crystal	space group	functional	result
BaLa2S4	Cmcm	r2SCAN+rVV10	avg. Bader charge (Ba) 1.50 e; avg. Bader charge (La) 1.92 e; avg. Bader charge (S) -1.34 e
orthorhombic Al$_{4}$CoSc	No. 51	r²SCAN	imaginary part of the interband dielectric function at 0.5 eV 24; imaginary part of the interband dielectric function at 0.75 eV 29; imaginary part of the interband dielectric function at 1 eV 37; imaginary part of the interband dielectric function at 1.25 eV 45; imaginary part of the interband dielectric function at 1.5 eV 43; imaginary part of the interband dielectric function at 2 eV 24
monoclinic BiBaLiSe$_{3}$	No. 11	r2SCAN+rVV10	formation energy from the elements -1.3 eV atom⁻¹
orthorhombic TaCuAg$_{2}$S$_{4}$	No. 31	r²SCAN	silver 4d occupation number per atom 9.8; VBM-referenced center of mass of the occupied Ag 4d partial DOS -3.44 eV; copper 3d occupation number per atom 9.7; VBM-referenced center of mass of the occupied Cu 3d partial DOS -1.58 eV; tantalum 5d occupation number per atom 3.6; sulfur 3p occupation number per atom 4.7